First-principles data

1. (0001)-oriented wurtzite AlN between shorted (111)-oriented platinum electrodes, 8 cation planes thick, fcc Pt strained to fit the film, single domain, with 1/3 F added for each outermost cation at its top interface, polarized toward the top interface: RPBE on r2SCAN+rVV10 geometries (remark: not checked against measurements; an electrode reconstructed; an electrode reconstructed in the reference capacitor; includes any change in the interface's reconstruction) energy change from the stoichiometric interface (relative to F2 at 0 K, uncorrected) -1.40 eV per F added